gas-phase ion-pair formation e⁻ + Zr(OEt)2 → Zr(OEt)⁺ + OEt⁻ + e⁻
functional: PBE0-D3(BJ)//ωB97X-D3(BJ)
remark: not checked against measurements; a ground state's spin is unsure
thermochemical threshold at 0 K: 9.09 eV

gas-phase dissociative ionization e⁻ + Me2NNH2 → CH3N(CH2)NH2 + H⁺ + 2 e⁻, parent molecule: 1,1-dimethylhydrazine
functional: PBE0-D3(BJ)//ωB97X-D3(BJ)
thermochemical threshold at 0 K: 17.40 eV

gas-phase DEA reaction SnHI3 + e⁻ → SnI3⁻ + H
functional: r2SCAN-D4//ωB97X-D3(BJ)
remark: not checked against measurements
thermochemical threshold at 0 K: -1.27 eV

dissociative electron attachment to gas-phase PdBr2 yielding Br⁻ and PdBr
functional: CCSD(T)//ωB97X-D3(BJ)
remark: not checked against measurements
thermochemical threshold at 0 K: -1.34 eV

gas-phase ion-pair formation e⁻ + HfMeCl3 → HfCl3⁺ + CH3⁻ + e⁻
functional: PBE0-D3(BJ)//ωB97X-D3(BJ)
remark: not checked against measurements
thermochemical threshold at 0 K: 11.14 eV

the gas-phase dissociative ionization e⁻ + SbCl2(SH) → SbCl2 + SH⁺ + 2 e⁻
functional: PBE0-D3(BJ)//ωB97X-D3(BJ)
remark: not checked against measurements
thermochemical threshold at 0 K: 12.94 eV

gas-phase dissociative ionization e⁻ + Ru(dmpd) → Ru⁺ + dmpd + 2 e⁻, dmpd: 2,4-dimethylpentadienyl
functional: PBE0-D3(BJ)//ωB97X-D3(BJ)
remark: not checked against measurements; an atom's spin-orbit lowering may be too small
thermochemical threshold at 0 K: 10.19 eV

gas-phase ion-pair formation e⁻ + nPrCHO → CH3CH2CHCHO⁺ (rearranged) + H⁻ + e⁻, parent molecule: butanal
functional: CCSD(T)//ωB97X-D3(BJ)
remark: not checked against measurements
thermochemical threshold at 0 K: 10.01 eV